[ωB97X-D3(BJ)] gaseous Ru(EtCp)Me(CO)⁺, doublet, cation of: carbonyl(ethylcyclopentadienyl)(methyl)ruthenium: zero-point energy = 5.099 eV
[ωB97X-D3(BJ)] gaseous RhO3, name: rhodium trioxide: zero-point energy = 0.189 eV
[ωB97X-D3(BJ)] gaseous SbHF2, name: difluorohydridoantimony: zero-point energy = 0.300 eV